1. tetragonal Cs2CuMnCl6 in I4/mmm, No. 139: r²SCANh volume 26.4 Å³ per atom
2. AuBe5-type ZrCu5: r²SCAN volume 13.3 Å³ per atom